Computed values

amorphous SiO2 with 4.1 OH per nm², C atom (in C3H9OSi; bonded to 2 H, O and C) of the adsorbed product of the step O-H* + SiHMe(OEt)2 → O-SiHMe(OEt)* + EtOH, coverage 0.69 per nm² by HSE06 ΔSCF on r2SCAN+rVV10 geometries (remark: its lab check passed, but had no case like this; one small patch, and a learned potential made the glass; the surface is metastable, as it has a lower form; the product may have lower forms) => core-level C 1s binding energy (from the vacuum level of the adsorbate-free surface, calibrated to one measured line) 292.18 eV
hydroxylated (-111) facet of m-HfO2 bearing 2.3 terminal and 2.3 bridging OH groups plus 2.3 adsorbed H2O per nm², C atom (bonded to O and 2 C; one of 2 alike) of intact adsorbed acetylacetone (enol), surface concentration Γ = 0.76 nm⁻² by HSE06 ΔSCF on r2SCAN+rVV10 geometries (remark: its lab check passed, but had no case like this; at best metastable, as a reacted form is lower; less sure, as electrons probably drifted into a level that the hole pulls down) => core-level C 1s binding energy (from the vacuum level of the adsorbate-free surface, calibrated to one measured line) 293.17 eV